Calculated properties

At the DFT-LDA level, a sheet of WMo2Se4Te2 in Cm (2 layers) shows a hole mass (harmonic mean over directions) of 1.508 m_e.
According to r2SCAN-L, hexagonal VW3B8 in P6/mmm, no. 191 (remark: doubtful: it includes the strain energy of another functional's geometry) has an energy of mixing from VB2 and WB2 in the P6/mmm structure of 4.326 meV/atom.